## OH-terminated m-HfO2(001) (7.6 bridging OH nm⁻²), O atom (bonded to Ru, and to Hf of the surface) of intact adsorbed RuO4, areal coverage of 0.95 per square nanometer
HSE06 ΔSCF on r²SCAN+rVV10 geometries results
remark: its lab check passed, but had no case like this; less sure, as electrons probably drifted into a level that the hole pulls down
BE(O 1s) relative to E_vac of the surface prior to adsorption (single-line experimental calibration): 537.21 eV
O 1s chemical shift referenced to the substrate's own O 1s line: 1.90 eV

## SiO2(101) (α-cristobalite, single SiOH: 4.9 nm⁻²), O atom (in C5H14OSbSiTe; bonded to C and Sb; accepting an H bond from O) of the adsorbed product of the step O-Sb(OEt)2* + Te(SiMe3)2 → O-Sb(OEt)(Te(SiMe3))* + SiMe3(OEt) (earlier: Sb(OEt)3 binds at O-H and loses OEt as EtOH), areal coverage of 0.61 per square nanometer
HSE06 ΔSCF on r²SCAN+rVV10 geometries results
remark: its lab check passed, but had no case like this; the product may have lower forms; less sure, as electrons probably drifted into a level that the hole pulls down
BE(O 1s) relative to E_vac of the surface prior to adsorption (single-line experimental calibration): 537.12 eV
O 1s chemical shift referenced to the substrate's own O 1s line: -0.84 eV